[MACE-MPA-0 (machine-learned potential)] GeCO4 [P4/nbm, No. 125]: formation energy = -0.91 eV per atom